## Al3Ir [P6_3/mmc], (0001) facet, d_slab = 11.6 Å
rMS-RPBEl results
specific surface energy: 1.6 J m⁻²

## NiO2Pt [R-3m], (11-20) facet, d_slab = 8.5 Å
r2SCAN meta-GGA results
remark: not the ground state
calculated band gap: 0.0 eV

## Al3Cu3Pt4 [P3m1], (11-20) facet, d_slab = 4.2 Å
HSE06 hybrid DFT results
E_vac − EF: 4.8 eV

## AuBi2Mg6 [P-62m], Au_Bi⁰ center, supercell of 27 atoms
PBEsol+SOC results
density of states within about 0.4 eV of the Fermi energy: 0.335 states/eV per atom